Crystal; System; Theory; Remark; Result
amorphous InGaZnO4 quenched at 3 K/ps; "Ga atom (bonded to 4 O; 2.63 Å from the defect) at an O vacancy holding one H (charge +1; as H on metal; the missing O was bonded to 2 Ga and 2 Zn; nearest metals Zn at 1.6 Å, Zn at 2.2 Å, Ga at 2.3 Å, Ga at 2.6 Å and Ga at 3.5 Å)"; r2SCAN meta-GGA; "such values missed their lab check; a learned potential made the glass"; "⁷¹Ga quadrupole coupling constant (C_Q) -20.8 MHz; electric field gradient asymmetry parameter 0.22"
Ga2O3 with an amorphous structure; "Ga atom (bonded to 5 O; 3.49 Å from the defect) at an O vacancy (charge 0; the missing O was bonded to 3 Ga; nearest metals Ga at 1.5 Å, Ga at 1.7 Å, Ga at 2.2 Å, Ga at 3.3 Å and Ga at 3.5 Å)"; HSE06 on r2SCAN geometries; "such values missed their lab check; a learned potential made the glass"; ⁷¹Ga quadrupole coupling constant (C_Q) -13.9 MHz